First-principles data

amorphous HfO2, reaction Hf-O + H2O → Hf-OH + H-O of one molecule with one Hf-O bond, at one 2.08 Å bond picked for a low transition state, with the attacked Hf bonded to 6 O, and the leaving O to 3 Hf at angles of 106° and 147° to the bond, with the molecule beside it, before it reacts
functional: r²SCAN+rVV10
remark: a learned potential made the glass; other bonds change too
distance from the attacked Hf to the leaving O: 2.08 Å
distance from the attacked Hf to the molecule's O: 2.33 Å
distance from the molecule's O to the transferred H: 0.97 Å
distance from the leaving O to the transferred H: 2.39 Å